AlAs, vacancy–O complex ($\mathrm{V_{Al}}$–$\mathrm{O_{As}}$), charge -2, atom: Al with 1 O at 1.91 Å and 3 As at 2.48 to 2.52 Å, 1.9 Å from the defect by PBEsol ΔSCF on r²SCAN geometries (remark: such values missed their lab check, which had only other elements; one k-point can split like atoms by about 0.3 eV) -> Al 2p core-level shift (CLS) referenced to the ideal bulk crystal 0.41 eV